First-principles data

* HfZrNi2Cu2Al2 (P-4m2): r2SCAN states at the Fermi level 0.39 per eV per atom
* Y11Co4Zn9 (Cmmm): r2SCAN site moments (Co) 1.38 μB